Q: What does PET-MAD-S 1.6 (machine-learned potential) give for BeAg2SnS4 [#121]?
A: The formation energy is -0.55 eV per atom.

Q: What does rev-vdW-DF2 give for MgSn5O6 [#99] (at 3 GPa)?
A: The cell volume per atom is 16.3 A^3/atom.